crystal; case; theory; remark; result
amorphous CaMgSi2O6; reaction Mg-O + NH3 → Mg-NH2 + H-O of one molecule with one Mg-O bond, at one 1.96 Å bond picked as typical, with the attacked Mg bonded to 4 O, and the leaving O to 1 Si, 1 Mg and 1 Ca at angles of 104° and 127° to the bond, in the product; r²SCAN+rVV10; "a learned potential made the glass; other bonds change too; the attacked bond doesn't fully break"; "Bader charge on the attacked Mg atom 1.69 e; net Bader charge on the departing O -1.52 e; q_Bader(N of the molecule) -1.52 e; AIM charge on the hydrogen atom being transferred 0.67 e"
amorphous MgSiO₃ network; reaction Mg-O + NH3 → Mg-NH2 + H-O of one molecule with one Mg-O bond, at one 1.88 Å bond picked for a low product, with the attacked Mg bonded to 4 O, and the leaving O to 1 Si and 2 Mg at angles of 118° and 119° to the bond, before the molecule comes; r²SCAN+rVV10; a learned potential made the glass; "Bader charge on the attacked Mg atom 1.68 e; net Bader charge on the departing O -1.63 e"